{"compound": "ordered CuAl0.5Ga0.5Se2", "space_group": "#82", "system": "neutral antisite Cu on the Al sublattice (Cu_Al), 40-atom simulation cell", "method": "PBE", "mean outward relaxation of the nearest neighbours around the defect [Å]": -0.023, "greatest distance moved by any host atom [Å]": 0.065}